First-principles data

formula  space group  case  theory  density of states N(E) averaged over approximately EF ± 0.2 eV [states/eV per atom]  average vF [10⁵ m/s]  ΔE vs. the undeformed cell [meV/atom]  direction-averaged in-plane stress σip (positive for tension) [GPa]
Sr3Zn  P4/mmm  +1% biaxial strain in the (001) plane  DFT (r2SCAN)  0.953  3.494  0.750  0.284